{"compound": "ZrO2:Y (6.25 cat%) in the monoclinic P21/c phase with compensating V_O on 1.56% of sites", "system": "stress-free, one quasi-random Zr30Y2O63 cell", "method": "r2SCAN", "shortest edge of the pseudocubic cell [Å]": 5.187, "middle edge of the pseudocubic cell [Å]": 5.228, "longest edge of the pseudocubic cell [Å]": 5.354}
{"compound": "Cl⁻ production by DEA to gas-phase SiCl3(OCH2CF3) with SiCl2(OCH2CF3) as the neutral fragment", "method": "PBE0-D3(BJ)//ωB97X-D3(BJ)", "remark": "not checked against measurements", "thermochemical threshold energy at 0 K [eV]": 1.15}
{"compound": "clean Ru(0001)", "system": "reaction HfCp2Cl2 → C10H9Cl2Hf* + H* (by C-H scission; HfCp2Cl2 = dichlorobis(cyclopentadienyl)hafnium) at a full inhibitor layer of acetylacetone (enol) (bound by Hacac → C5H7O2* + ½ H2; 2.5 per nm²), 1.57 nm² cell", "method": "r²SCAN+rVV10", "remark": "not checked against measurements; an unconfirmed saddle; the inhibitors move aside, over an unknown barrier", "transition-state energy (relative to the separated reactants) [eV]": 0.77, "activation barrier (from the adsorbed state) [eV]": 1.73, "shift of the transition-state energy by the inhibitor (inhibited less uninhibited surface, each at its best site) [eV]": 2.87}
{"compound": "InPdLu", "space_group": "P-62m", "system": "r2SCAN structure", "method": "LAK", "product ρλ of resistivity and mean free path (constant mean free path, along a) [×10⁻¹⁶ Ω m²]": 23.5, "product ρλ of resistivity and mean free path (constant mean free path, along c) [×10⁻¹⁶ Ω m²]": 9.21, "product ρλ of resistivity and mean free path (constant mean free path, from the conductivity's mean over directions) [×10⁻¹⁶ Ω m²]": 15.5}
{"compound": "low-density non-crystalline InGaZnO4 (mass density 5.24 g/cm³)", "system": "Zn atom (bonded to 3 O; to 4 O without the defect; 1.57 Å from the defect) at an O vacancy (charge 0; the missing O was bonded to 1 Ga and 2 Zn; nearest metals Zn at 1.4 Å, Zn at 1.6 Å, Ga at 1.6 Å, Zn at 3.5 Å and Ga at 3.6 Å)", "method": "LAK on r²SCAN geometries", "remark": "such values missed their lab check; a learned potential made the glass", "quadrupole coupling C_Q of ⁶⁷Zn [MHz]": -11.2}
{"compound": "(N,N'-diisopropylacetamidinato)copper dimer adsorbed on bare Cu(111)", "system": "coverage 0.67 per nm², intact", "method": "rev-vdW-DF2", "remark": "the same calculation in r2SCAN+rVV10 missed its lab check", "adsorption energy (negative if bound) [eV]": -2.02}
{"compound": "fivefold-coordinated site on ScF3(100)", "system": "reaction Sc(NH3)2* + 3 F* → Sc vacancy + ScF3(NH3)2(g) at a top Sc atom (originally bonded to 5 F), 1.62 nm² cell", "method": "ωB97M-V//r²SCAN+rVV10", "remark": "not checked against measurements; a state may be metastable; the vacancy's form may be peculiar to r2SCAN+rVV10", "desorption energy of the etch product [eV]": 5.30}
{"compound": "SiH4 on hydroxylated rutile SnO2(110) (4.7 terminal OH, 4.7 bridging OH per nm²)", "system": "coverage 0.78 per nm², intact", "method": "ωB97M-V//r²SCAN+rVV10", "remark": "not checked against measurements; depends on the slab's thickness", "adsorption energy (negative if bound) [eV]": -0.27}
{"compound": "vapor-phase elimination of atomic Br from SiOClBr to give SiOCl", "method": "ωB97M-V//ωB97X-D3(BJ)", "remark": "not checked against measurements", "bond dissociation energy at 0 K [eV]": 3.55}
{"compound": "dissociative attachment of a free electron to HfHF (gas phase, products HfH⁻ and F)", "method": "r²SCAN-D4//ωB97X-D3(BJ)", "remark": "not checked against measurements", "thermochemical threshold energy at 0 K [eV]": 6.40}
{"compound": "gaseous SiH3(NH2)", "system": "name: aminosilane", "method": "binary-encounter-Bethe (BEB) theory on Hartree-Fock orbitals with an ωB97M-V threshold", "remark": "not checked against measurements", "total electron-impact ionization cross section at 70 eV [Å²]": 6.85, "total electron-impact ionization cross section at 100 eV [Å²]": 6.55, "total electron-impact ionization cross section at 200 eV [Å²]": 5.06, "total electron-impact ionization cross section at 500 eV [Å²]": 2.90, "total electron-impact ionization cross section at 1000 eV [Å²]": 1.74}
{"compound": "gaseous IrMeCl3⁻", "system": "singlet, anion of: trichloro(methyl)iridium", "method": "ωB97X-D3(BJ)", "remark": "a ground state's spin is unsure", "Hirshfeld charge on the Ir atom [e]": 0.17, "Hirshfeld charge on the methyl ligand [e]": -0.14, "least positive Hirshfeld charge on one Cl atom [e]": -0.39, "most positive Hirshfeld charge on one Cl atom [e]": -0.26}
{"compound": "amorphous In-Ga-Zn oxide (In:Ga:Zn = 5:1:3)", "system": "O atom (bonded to 3 In and 1 Zn; 2.77 Å from the defect) (the highest in coupling of 3 such) at interstitial H (charge -1; as H on metal; nearest metals In at 2.0 Å, In at 2.0 Å, Zn at 2.4 Å, Zn at 2.8 Å and In at 3.6 Å)", "method": "r2SCAN", "remark": "such values missed their lab check; a learned potential made the glass; usually not the lowest form at this charge", "quadrupole coupling C_Q of ¹⁷O [MHz]": 2.58, "field-gradient asymmetry η": 0.35}
{"compound": "gas-phase dissociative ionization e⁻ + GeCl2(NMe3) → GeCl(NMe3)⁺ + Cl + 2 e⁻", "method": "B2GP-PLYP-D3(BJ)//ωB97X-D3(BJ)", "remark": "not checked against measurements", "thermochemical threshold energy at 0 K [eV]": 10.07}
{"compound": "polar Pca2₁ phase of HfO2 with 12.5 cat.% Gd and compensating vacancies on 3.12% of O sites", "system": "(001) film at 0% biaxial strain, one quasi-random Hf28Gd4O62 cell, single domain, axis 1 the long one and 3 along the polarization as counted from fluorite", "method": "PBEsol", "remark": "not checked against measurements", "elastic constant C11 [GPa]": 326, "elastic constant C22 [GPa]": 364, "elastic constant C33 [GPa]": 368, "elastic constant C23 [GPa]": 129, "elastic constant C13 [GPa]": 114, "elastic constant C12 [GPa]": 142}
{"compound": "brookite TiO2 with 4 Te for Ti in 8 formula units", "system": "one quasi-random cell, stress-free, space group P1", "method": "HSE06 on r²SCAN+rVV10 geometries", "remark": "not checked against measurements; the brookite cell's phonons weren't tested", "computed band gap [eV]": 3.60}